First-principles data

Crystal & Case & Method & Remark & O K-edge absorption onset at a cross section of 0.25 Mb [eV] & Center of mass of the O K-edge XAS spectrum between 528 and 548 eV [eV] & X-ray absorption peak energy E$_p$ (O K edge, 1st of 2 peaks) [eV] & Position of the 2nd of 2 oxygen K-edge absorption peaks [eV] \\
\hline
amorphous InGaZnO$_4$ with a low mass density of 5.53 g cm⁻³ & O atom (of a hydroxyl; neighbours In at 2.13 Å (which has 6 O), In at 2.13 Å (5 O); H at 0.972 Å; 0.97 Å from the defect) at interstitial H (charge +1; as a hydroxyl; nearest metals In at 2.6 Å, In at 2.7 Å, Zn at 2.8 Å, Zn at 3.0 Å and In at 3.1 Å), 1 eV broadening, energy scale calibrated to ZnO's measured peak & r2SCAN with a full core hole & such values missed their lab check; a learned potential made the glass & 533.65 & 539.05 & 535.4 & 538.6 \\